formula & symmetry & method & remark & alloy formation enthalpy from the Fm3̄m parent compounds BaTe and MgTe [meV atom⁻¹] \\
\hline
cubic Ba₃MgTe₄ & No. 221 & DFT-HSE06 & doubtful: the cell and its end members may not have kept one structure & 160.5 \\